Computed values

With r2SCAN, we obtain for the neutral point defect Vac_Sr in intermetallic SrMg2Y (space group P4/mmm) (periodic cell with 32 atoms) a density of states within about 0.4 eV of the Fermi level of 0.904 states/eV per atom. With HSE06, we obtain for ZnSnP2 (space group Fdd2) a volume of 23 Å³ per atom. Experimentally, PdP3 (Im-3) has a = 7.705 Å (skutterudite, X-ray powder diffraction). With r2SCAN, we obtain for PdP3 (space group Im-3) a lattice constant a of 8.180 Å. With r2SCAN, we obtain for the neutral point defect Ag_In in MnAgIn2Se4 (manganese silver indium selenide) (space group I-42m) (periodic cell with 32 atoms) a density of states within about 0.4 eV of the Fermi level of 0.194 states/eV per atom, a spin polarisation near the Fermi level of -24.11 %, a net spin moment of the cell of 19.31 μB and a largest spin moment on one atom of 4.400 μB.